* GeTe (Ibam): rev-vdW-DF2 cell length a 10.51 angstrom, b 13.50 angstrom, unit-cell edge length c 4.053 angstrom, volumetric mass density 4.625 g/cc, mean NN distance 2.780 angstrom, mean interlayer distance 6.751 angstrom [measured: GeTe (R3m): density 6.14 g/cm³]
* Pt4Se7Te, Sb substituting for Se (site 6 of 7) in a sheet, 7.14% Sb: GGA-PBE (remark: doubtful) WF 5.19 eV
* trigonal InAl$_2$N$_2$P (P3m1, No. 156), (11-20) surface plane, film thickness 6.9 Å: r²SCAN surface energy γ 0.88 J m⁻²
* 1T-Nb$_2$CS$_2$ (P-3m1, No. 164), freestanding sheet, 2-layer stack: GGA-PBE calculated electronic band gap 0.00 eV [measured: bulk Nb2CS2 (MXene): band gap 0 eV (a metal, no gap)]
* CuPt-ordered InAlP2 (R3m), (11-20) surface, 4.1 Å film: GGA-PBE electron affinity (EA) 3.66 eV
* RbAu4In2 (I4/mcm), neutral Au-on-In antisite, 28-atom cell, from the pure elements: r²SCAN E$_f$ 0.65 eV
* monoclinic ordered Hf$_{0.5}$Zr$_{0.5}$O$_2$ (Pc, No. 7), neutral antisite Hf on the Zr sublattice (HfZr), supercell size: 24 atoms: r²SCAN average nearest-neighbor outward relaxation at the defect site -0.017 angstrom, maximum host-atom displacement 0.025 angstrom
* chalcopyrite AgGaS2 (I-42d), (110) surface, 4.1 Å film: GGA-PBEsol (remark: doubtful: it includes the strain energy of another functional's geometry) surface energy γ 0.37 J m⁻²
* BaAl4 (I4/mmm), (100) surface, 9.0 Å film: GGA-PBE calculated electronic band gap 0.00 eV
* HfSSe (P3m1), sheet, 1 layer: LDA (remark: doubtful) electron affinity (EA) 5.39 eV
* fcc Co, (110) surface plane, film thickness 9.8 Å: MEAM (force field) surface energy γ 2.25 J m⁻² [measured: Co (Fm-3m): mean surface energy 2.282 J/m² (high temperature, near melting point)]
* Si: GW (G0W0 from PBE) calculated electronic band gap 1.10 eV [measured: band gap 1.17 eV (indirect)]
* ordered TiSe$_{0.5}$S$_{1.5}$, freestanding sheet: r²SCAN (remark: doubtful: it includes the strain energy of another functional's geometry) mixing energy relative to isostructural TiS$_2$ and TiSe$_2$ sheets -1.726 meV per atom
* trigonal PtNi$_2$ (P-3m1, No. 164), (10-11) surface plane, film thickness 4.3 Å: GGA-PBE (remark: doubtful: it includes the strain energy of another functional's geometry) surface energy γ 2.41 J m⁻²
* rhombohedral AgAl$_6$ (R-3, No. 148), (11-20) surface plane, film thickness 7.5 Å: GGA-PBEsol calculated electronic band gap 0.00 eV
* orthorhombic ZrP$_2$ (Pnma, No. 62), (010) surface plane, film thickness 3.5 Å: GGA-PBEsol mean NN distance 2.330 angstrom, slab thickness between the outermost nuclei 2.055 angstrom, smallest interatomic separation 2.212 angstrom